* TiN(111), with a full layer of F in the places of the next N, tetrakis(dimethylamido)hafnium adsorbed, 0.93 nm² cell, gas at 10 Pa: transition-state theory on r2SCAN+rVV10 (remark: not checked against measurements) log10 of the equilibrium fractional coverage by the intact molecule, ignoring reactions (250 °C) -9.9
* Ru(0001) (clean surface), dicobalt hexacarbonyl tert-butylacetylene adsorbed on a full inhibitor layer of aniline (bound by aniline → C6H6N* + ½ H2; 1.9 per nm²), surface cell area 1.57 nm², p = 10 Pa: transition-state theory on r2SCAN+rVV10 (remark: not checked against measurements; with estimated vibrations) log10 of the equilibrium fractional coverage by the intact molecule, ignoring reactions (250 °C) -4.6
* W(110) (clean surface), (cyclopentadienyl)tris(dimethylamido)hafnium adsorbed on a full inhibitor layer of 1-octanethiol (bound by OctSH → C8H17S* + ½ H2; 6.1 per nm²), less one molecule per cell,, surface cell area 1.48 nm², p = 10 Pa: transition-state theory on r2SCAN+rVV10 (remark: not checked against measurements; with estimated vibrations) log10 of the equilibrium fractional coverage by the intact molecule, ignoring reactions (250 °C) -10.4
* Cu(100) (clean surface), MoCl5 adsorbed on a full inhibitor layer of aniline (bound by aniline → C6H6N* + ½ H2; 3.9 per nm²), surface cell area 1.01 nm², p = 10 Pa: transition-state theory on r2SCAN+rVV10 (remark: not checked against measurements; it binds more strongly between the inhibitors; rates may be too high at low temperature; the adsorbed precursor is ionized, so this holds only at about one per cell; with estimated vibrations) log10 of the equilibrium fractional coverage by the intact molecule, ignoring reactions (400 °C) -4.3
* bare Mo(110), diethylzinc adsorbed on a full inhibitor layer of butanethiol (bound by BuSH → C4H9S* + ½ H2; 5.9 per nm²), less one molecule per cell,, 1.54 nm² cell, gas at 10 Pa: transition-state theory on rev-vdW-DF2//r2SCAN+rVV10 (remark: not checked against measurements; with estimated vibrations) log10 of the equilibrium fractional coverage by the intact molecule, ignoring reactions (250 °C) -10.4
* amorphous SiO₂ surface with an OH density of 4.1 nm⁻², (ethylcyclopentadienyl)(pyrrolyl)ruthenium adsorbed on a full inhibitor layer of (dimethylamino)trimethylsilane (bound by SiMe3(NMe2) + H* → SiC3H9* + C2H7N; 2.8 per nm²), less one molecule per cell,, surface cell area 1.45 nm², p = 10 Pa: transition-state theory on optB88-vdW//r2SCAN+rVV10 (remark: not checked against measurements; one patch of a glass that a learned potential made; the slab has a lower form; with estimated vibrations) log10 of the equilibrium fractional coverage by the intact molecule, ignoring reactions (250 °C) -5.6
* NH₂/NH-terminated amorphous Si₃N₄ (4.3 NH₂/nm², 4.3 NH/nm²), HfCl4 adsorbed on a full inhibitor layer of pinacolborane (bound by HBpin + H* → BC6H12O2* + H2; 1.7 per nm²), less one molecule per cell,, surface cell area 1.16 nm², p = 10 Pa: transition-state theory on optB88-vdW//r2SCAN+rVV10 (remark: not checked against measurements; one patch of a glass that a learned potential made; the slab has a lower form; with estimated vibrations) log10 of the equilibrium fractional coverage by the intact molecule, ignoring reactions (250 °C) 0.0
* amorphous HfO₂ surface with an OH density of 6.7 nm⁻², HfCl4 adsorbed on a full inhibitor layer of butyl(dimethylamino)dimethylsilane (bound by SiMe2(nBu)(NMe2) + H* → SiC6H15* + C2H7N; 2.5 per nm²), less one molecule per cell,, surface cell area 1.19 nm², p = 10 Pa: transition-state theory on HSE06-D3(BJ)//r2SCAN+rVV10 (remark: not checked against measurements; one patch of a glass that a learned potential made; with estimated vibrations) log10 of the equilibrium fractional coverage by the intact molecule, ignoring reactions (250 °C) 0.0
* amorphous Al₂O₃ surface with an OH density of 7.2 nm⁻², MoO2Cl2 adsorbed on a full inhibitor layer of trimethoxy(phenyl)silane (bound by SiPh(OMe)3 + H* → SiC8H11O2* + CH4O; 1.8 per nm²), less one molecule per cell,, surface cell area 1.11 nm², p = 10 Pa: transition-state theory on HSE06-D3(BJ)//r2SCAN+rVV10 (remark: not checked against measurements; one patch of a glass that a learned potential made; the slab has a lower form; with estimated vibrations) log10 of the equilibrium fractional coverage by the intact molecule, ignoring reactions (400 °C) -2.1